Compound	Space group	System	Method	Remark	Result
orthorhombic CeNi	Cmcm	ε_[010] = +1%, uniaxial	PBEsol+SOC	-	density of states within about 0.2 eV of the Fermi level 2.717 states/eV per atom; mean Fermi velocity 1.189 10⁵ m/s
SbNO	I212121	-1.5% uniaxial strain along [001]	HSE	-	calculated smallest direct gap 2.938 eV; hole mass (harmonic mean over directions) 3.495 m_e; energy relative to the unstrained cell 0.280 meV/atom; uniaxial stress, positive in tension -0.285 GPa
PbSnSeTe	Pmm2	+1.2% biaxial strain in the (001) plane	PET-MAD-S 1.6 (machine-learned potential)	-	volume 32.0 Å³/atom
orthorhombic Cr6FeNi5	Immm	-	r²SCAN	doubtful: it includes the strain energy of another functional's geometry	formation energy 0.26 eV/atom